Calculated properties

Crystal, Space group, System, Method, Remark, Result
rhombohedral CuGePS, R3m, Ge-on-Cu antisite defect (Ge_Cu), HSE, further charges may be stable, (+1/0) thermodynamic transition level above the valence band edge 0.62 eV; (+1/0) thermodynamic transition level below the conduction band edge 0.03 eV
monoclinic La₂Ni₂O₅, C2/c, "(001) face, terminated by a half-occupied layer of O over a half-occupied layer of O and La₂O, from the bulk band edges", r2SCAN+U, -, EA 1.94 eV
hexagonal O₁₉Ta₆Te₂, P6₃/m, Te monovacancy (V_Te), r2SCAN+rVV10 with HSE06 band edges, -, "no-phonon line energy for electron trapping by the defect in charge state +2 2.34 eV; lattice reorganization energy λ (e⁻ capture, initial q = +2) 1.55 eV; avg. phonon energy (e⁻ capture at q = +2) 49 meV; lower bound to the Huang-Rhys S factor for electron capture at a centre in charge state +2 31.7; classical activation energy for non-radiative electron capture by a centre of charge +2 0.10 eV; peak photon energy emitted if electron capture by the +2 charge state is radiative 0.79 eV"
high-temperature yttrium borohydride, -, "Y-site Zr (Zr_Y), equilibrated with the crystal's decomposition phases", r2SCAN with HSE06 band edges, further charges may be stable, energy of defect formation with the Fermi level at the gap centre 2.07 eV
GdPt4In, F-43m, "(110) surface, ending in GdPt2In over 2 Pt", r²SCAN, -, workfunction 3.75 eV
tetragonal AgInTe₄Zn₂, I-42m, "neutral Ag monovacancy (V_Ag), under silver-rich conditions", r2SCAN+rVV10, -, ΔEf 0.59 eV
α-quartz germania, -, Al–Y defect pair (Al_Ge–Y_Ge), r²SCAN, Al_Ge–Y_Ge can rearrange into a lower defect; the host may rearrange around Al_Ge–Y_Ge(+2), metastable (+2/+1) thermodynamic transition level above the valence band edge -0.44 eV
Ge (germanium), -, "migration of the W interstitial, q = 0", RPA+ on r2SCAN's orbitals, "At the highest saddle the closed shell isn't the lowest electronic state; If the spin changes on the way, to 2 unpaired electrons, the barrier in r2SCAN in the smaller cell could be as low as 0.76 eV; If the spin changes on the way, to 4 unpaired electrons, the barrier in r2SCAN in the smaller cell could be as low as 0.84 eV; r2SCAN's gap at that k-point is only 0.20 eV in one structure, and the RPA is unsure at small gaps", 3D migration barrier 1.13 eV
tetragonal Cu₂MgO₄, I4₁/a, "O-site Cl (Cl_O), equilibrated with the crystal's decomposition phases", r2SCAN with HSE06 band edges, -, energy of defect formation with the Fermi level at the gap centre 2.85 eV
tetragonal Ga₂Se₄Te, I4/m, "Se-site S (S_Se), growth conditions giving the lowest defect formation energy", r2SCAN+rVV10 with HSE06 band edges, -, energy of defect formation with the Fermi level at the gap centre 0.11 eV
β-diantimony tetroxide, -, "(11-1) face, terminated by O (out of SbO) over Sb (out of SbO) and O, from the bulk band edges", r²SCAN, -, EA 3.64 eV
rhombohedral Cd₄Te₅Zn, R3m, "(01-120) face, terminated by Cd4Te5Zn over Cd4Te5Zn, from the bulk band edges", r2SCAN+rVV10, -, EA 4.25 eV